orthorhombic FeSi$_{3}$ (Cmmm)
functional: r2SCAN
heat of formation: -0.02 eV atom⁻¹

rhombohedral Lu$_{2}$Sc$_{6}$CrN$_{9}$ (R$\bar{3}$)
functional: HSE06
calculated VBM–CBM gap: 1.25 eV

Ba4Zn3Fe2Si3O16 (P21)
functional: r2SCAN
compression modulus: 70 GPa

hexagonal Cu$_{5}$InSe$_{4}$ (P6$_{3}$/mmc)
functional: r²SCAN+rVV10
magnetic moment: 0.00 μB per atom

triclinic MgNpTiO$_{6}$ (P$\bar{1}$)
functional: r2SCAN
volume: 11.7 A^3/atom

NaCl-type CsI
functional: r²SCAN+rVV10
crystallographic density D$_{x}$: 3.82 g cm⁻³
atomisation energy per atom: 2.88 eV atom⁻¹
measured: CsI (Pm-3m): density 4.5 g/cm³ (undoped), cohesive energy 124.7 kcal/mol

rhombohedral Cs$_{8}$AuTl$_{3}$In$_{8}$ (R$\bar{3}$c)
functional: r2SCAN
clamped-ion permittivity ε$_{∞}$ computed with the r2SCAN functional: 9.55

ZrIr2Pt (P4/mmm), (221) surface
functional: r2SCAN
work function Φ: 4.49 eV

cubic Li$_{6}$MgI$_{8}$ (Fm$\bar{3}$m)
functional: HSE06
calculated minimum direct energy gap: 4.49 eV
calculated band gap including spin-orbit coupling: 4.12 eV

trigonal YTiRuO$_{6}$ (P$\bar{3}$1c)
functional: r2SCAN
volume: 12.2 A^3/atom

Ba2Fe3IrAs4 (P4/nmm)
functional: r2SCAN
crystallographic density D$_{x}$: 7.21 g cm⁻³
E$_{hull}$ (compound itself excluded from the hull): 16 meV atom⁻¹
atomisation energy per atom: 4.36 eV atom⁻¹
DOS at the Fermi level: 0.29 per eV per atom

orthorhombic YZrNi$_{2}$Si$_{2}$ (Pmn2$_{1}$)
functional: r2SCAN
volume: 15.9 A^3/atom

CrRuTe3 (Pm)
functional: PET-OMat, harmonic, on a structure that the potential relaxed and DFT didn't
MLIP-predicted lowest ω$_{opt}$(Γ) (< 0 if imaginary): 10 cm⁻¹
ω$_{max}$(Γ) (MLIP, no LO-TO splitting): 236 cm⁻¹
lowest phonon frequency at cell-doubling wavevectors from a machine-learning potential (negative if imaginary): 5 cm⁻¹
largest imaginary phonon frequency from a machine-learning potential (given as negative, 0 if none): 0 cm⁻¹
phonon ω$_{max}$ (MLIP): 240 cm⁻¹
average vibrational frequency calculated with a machine-learned force field: 141 cm⁻¹

hexagonal MnF$_{2}$ (P$\bar{6}$m2)
functional: r²SCAN+U
magnetic moment: 0.00 μB per atom

orthorhombic CoRu$_{2}$S$_{6}$ (Pbca)
functional: r²SCAN+rVV10
volume: 14.6 A^3/atom

cubic TiV$_{3}$N$_{4}$ (Pm$\bar{3}$m)
functional: r2SCAN
heat of formation: -1.43 eV atom⁻¹